First-principles data

Q: What does r²SCAN+rVV10 give for Ra3USe7 (Imm2)?
A: The energy above hull is 18 meV/atom, the cohesive energy is 4.42 eV/atom, the density is 6.82 g/cm³ and the formation energy with spin-orbit coupling is -1.699 eV/atom.

Q: What does r²SCAN+U give for FrBa2Ni2F9 (R3m)?
A: The energy above hull is 30 meV/atom, the density is 6.09 g/cm³ and the formation energy with spin-orbit coupling is -3.196 eV/atom.